First-principles data

When monoclinic PdNi7Si8 in Cm ((010) biaxial strain, ε = +2%) is calculated with rSCAN, the density of states within about 0.4 eV of the Fermi level is 0.294 states/eV per atom.